migration of Ru atoms along the symmetric Σ7 [-111] tilt grain boundary on the (321) plane in fcc Ir; r2SCAN meta-GGA (remark: this method missed its lab check); energy of the substitutional Ru above the most stable state of Ru there 0.00 eV; energy of the pair of substitutional Ru and a vacancy on Ir sites above the most stable state of Ru there 1.47 eV